Simulation summary

underdense amorphous InGaZnO4 of density 5.24 g/cm³, Ga atom (neighbours O at 1.89, 1.92 and 2.02 Å; H at 1.53 Å; nearest metal In at 3.04 Å; 1.53 Å from the defect) at interstitial H (charge -1; as H on metal; nearest metals Ga at 1.5 Å, Ga at 2.8 Å, Zn at 3.0 Å, Ga at 3.1 Å and Zn at 3.7 Å) by HSE06 on r2SCAN geometries (remark: such values missed their lab check; a learned potential made the glass; usually not the lowest form at this charge; the sign means little, as η is near 1) -> quadrupole coupling C_Q of ⁷¹Ga -47.8 MHz, field-gradient asymmetry η 0.91